At the PBE0-D3(BJ)//ωB97X-D3(BJ) level, gaseous SnMe3(NSi2H6) (name: (disilylamido)trimethyltin) (remark: not checked against measurements; the ion is at best metastable) shows an EA (adiabatic) of 0.02 eV and a vertical photodetachment energy of the anion of 1.80 eV. According to ωB97M-V//ωB97X-D3(BJ), gaseous InF2(py) (name: difluoro(pyridine)indium) (remark: not checked against measurements) has an adiabatic electron affinity (anion is a weakly bound complex of fragments) of 2.54 eV. According to PBE0-D3(BJ)//ωB97X-D3(BJ), gaseous AlMe2(nPr) (name: dimethyl(propyl)aluminium) (remark: not checked against measurements; the ion is at best metastable) has an EA (adiabatic) of 0.06 eV and a vertical photodetachment energy of the anion of 0.76 eV. At the r²SCAN-D4//ωB97X-D3(BJ) level, gaseous RhCp(C2H4)2 (name: (cyclopentadienyl)bis(ethylene)rhodium) (remark: not checked against measurements; the ion is at best metastable) shows an EA (adiabatic) of 0.00 eV and a vertical photodetachment energy of the anion of 0.52 eV. At the B2GP-PLYP-D3(BJ)//ωB97X-D3(BJ) level, gaseous WF4(OH) (name: tetrafluoro(hydroxo)tungsten) (remark: not checked against measurements; a ground state's spin is unsure) shows an EA (adiabatic) of 1.83 eV and a vertical photodetachment energy of the anion of 2.52 eV. At the PBE0-D3(BJ)//ωB97X-D3(BJ) level, gaseous SiHFBrI (name: bromofluoroiodosilane) (remark: not checked against measurements) shows an EA (adiabatic) of 1.05 eV and a vertical photodetachment energy of the anion of 2.67 eV. According to r²SCAN-D4//ωB97X-D3(BJ), gaseous CoI(CO) (name: carbonyliodocobalt) (remark: not checked against measurements) has an EA (adiabatic) of 2.07 eV. According to CCSD(T)//ωB97X-D3(BJ), gaseous W(OMe)2 (name: dimethoxotungsten) (remark: not checked against measurements; a ground state's spin is unsure; the ion is at best metastable) has an EA (adiabatic) of 0.07 eV. According to r²SCAN-D4//ωB97X-D3(BJ), gaseous SiF2Br2 (name: dibromodifluorosilane) (remark: not checked against measurements) has an EA (adiabatic) of 1.06 eV and a vertical photodetachment energy of the anion of 2.90 eV. At the ωB97M-V//ωB97X-D3(BJ) level, gaseous AlCpH2 (name: (cyclopentadienyl)dihydridoaluminium) (remark: not checked against measurements; the ion is at best metastable) shows an adiabatic electron affinity (AEA) for forming the rearranged anion of 0.00 eV and a VDE (rearranged anion) of 1.13 eV. According to r²SCAN-D4//ωB97X-D3(BJ), gaseous Ru(C6H6)(cod) (name: (benzene)(1,5-cyclooctadiene)ruthenium) (remark: not checked against measurements; the ion is at best metastable) has an EA (adiabatic) of -0.21 eV and a vertical photodetachment energy of the anion of 0.37 eV. At the B2GP-PLYP-D3(BJ)//ωB97X-D3(BJ) level, gaseous BMeCl2 (name: dichloro(methyl)borane) (remark: not checked against measurements; the ion is at best metastable) shows an EA (adiabatic) of 0.00 eV and a vertical photodetachment energy of the anion of 1.12 eV. At the ωB97M-V//ωB97X-D3(BJ) level, gaseous CH3CHNHC(CH3)NCH(CH3)2 (remark: not checked against measurements) shows an EA (adiabatic) of 0.21 eV. According to CCSD(T)//ωB97X-D3(BJ), gaseous Rh(CO)(N2) (name: carbonyl(dinitrogen)rhodium) (remark: not checked against measurements; a large triples correction) has an EA (adiabatic) of 1.70 eV. According to ωB97M-V//ωB97X-D3(BJ), gaseous C6H5S (SMILES [S]c1ccccc1) (remark: not checked against measurements) has an EA (adiabatic) of 2.29 eV. According to ωB97M-V//ωB97X-D3(BJ), gaseous CH3CH2CH2CH2CH2CH2 (remark: not checked against measurements) has an EA (adiabatic) of 0.03 eV. At the r²SCAN-D4//ωB97X-D3(BJ) level, gaseous SiH3(OAc) (name: (acetato)silane) (remark: not checked against measurements; the ion is at best metastable) shows an EA (adiabatic) of -0.37 eV and a vertical photodetachment energy of the anion of 1.43 eV. At the ωB97M-V//ωB97X-D3(BJ) level, gaseous AlH2(py) (name: dihydrido(pyridine)aluminium) (remark: not checked against measurements; a ground state's spin is unsure; spin-contaminated) shows an EA (adiabatic) of 0.49 eV. At the ωB97M-V//ωB97X-D3(BJ) level, gaseous BH3(thf) (name: trihydrido(tetrahydrofuran)boron) (remark: not checked against measurements; the ion is at best metastable; a dipole-bound anion wouldn't show in this basis) shows an adiabatic electron affinity (anion is a weakly bound complex of fragments) of -0.53 eV. At the PBE0-D3(BJ)//ωB97X-D3(BJ) level, gaseous AsH2(NMe2) (name: (dimethylamino)arsine) (remark: not checked against measurements; the ion is at best metastable) shows an EA (adiabatic) of -0.63 eV and a vertical photodetachment energy of the anion of 0.46 eV. At the CCSD(T)//ωB97X-D3(BJ) level, gaseous SiH3(NCO) (name: (isocyanato)silane) (remark: not checked against measurements; the ion is at best metastable) shows an EA (adiabatic) of -0.37 eV and a vertical photodetachment energy of the anion of 1.21 eV. According to ωB97M-V//ωB97X-D3(BJ), gaseous NiF(acac) (name: (acetylacetonato)fluoronickel) (remark: not checked against measurements) has an EA (adiabatic) of 1.39 eV and a vertical photodetachment energy of the anion of 1.71 eV. At the B2GP-PLYP-D3(BJ)//ωB97X-D3(BJ) level, gaseous ZnH(OtBu) (name: (tert-butoxo)hydridozinc) (remark: not checked against measurements; the ion is at best metastable) shows an EA (adiabatic) of -0.17 eV and a vertical photodetachment energy of the anion of 0.96 eV. At the PBE0-D3(BJ)//ωB97X-D3(BJ) level, gaseous IrO2H2 (name: dihydridodioxoiridium) (remark: not checked against measurements; a ground state's spin is unsure) shows an EA (adiabatic) of 1.81 eV and a vertical photodetachment energy of the anion of 2.49 eV.